Simulation summary

[TASK] Sn_Zn-H complex near the a-Al2O3/a-InGaZn4O7 interface, 2.3 angstroms inside the InGaZn4O7 (amorphous) from interface 1 (remark: one site in one model; a metastable level in HSE06; the glass itself may hold the carrier; the same calculation in HSE06 missed its lab check): (+2/+1) charge transition level above the VBM of amorphous InGaZn4O7 = 1.43 eV
[TASK] O vacancy with 2 neighboring O replaced by 2 N, near the a-HfO2/a-InGaZn4O7 interface, 0.2 angstroms inside the HfO2 (amorphous) from interface 1 (remark: one site in one model; the glass itself may hold the carrier; the defect moves or rebonds away from this site; the same calculation in HSE06 missed its lab check): (+4/+1) charge transition level above the VBM of amorphous InGaZn4O7 = 1.46 eV, (+1/0) charge transition level above the VBM of amorphous InGaZn4O7 = 1.70 eV